{"compound": "MnGaSn", "space_group": "I4/mmm", "method": "r²SCAN", "mean E_vac for a set of vacancies [eV]": 0.95}
{"compound": "Mg7NiO8", "space_group": "P4/mmm", "method": "HSE", "computed VBM–CBM gap [eV]": 5.3}
{"compound": "chalcopyrite-type zinc tin phosphide", "method": "the study of doping limits (r2SCAN+rVV10, against HSE06's band edges)", "p-type Fermi level limit above Ev [eV]": -0.02, "E_CBM − E_pin for n-type doping [eV]": 0.29}
{"compound": "Hf15Ti16FeAl16", "space_group": "P-3m1", "method": "r²SCAN", "mass per unit volume [g/cc]": 7.58, "energy above the convex hull of competing phases [meV per atom]": 45, "cohesive energy per atom [eV/atom]": 5.17, "DOS(EF) [per eV per atom]": 0.79}